DFT results

1. MnNi<sub>14</sub>Sn (P4/mmm, no. 123), O<sub>i</sub><sup>0</sup> defect, 32-atom cell: r²SCAN density of states within about 0.4 eV of the Fermi level 0.961 states/eV per atom, spin polarisation near the Fermi level -62.80 %, net spin moment of the cell 24.74 μB, largest spin moment on one atom 3.678 μB
2. LaZnSi (I-4m2): r²SCAN lattice constant a 4.292 Å, lattice constant c 14.58 Å
3. Ag<sub>5</sub>Cu<sub>2</sub> (I4/mmm, no. 139), (110) facet, 10.0 Å film: PET-MAD-S 1.6 (machine-learned potential) surface energy 1.13 J/m²
4. Ti<sub>2</sub>Si (I4/mcm, no. 140), Ge<sub>Si</sub> defect, 1 in 8: r²SCAN lattice constant a 6.140 Å, lattice constant c 4.938 Å, mean distance from the doped site to its 10 nearest neighbours 2.622 Å, change in volume per atom 0.583 %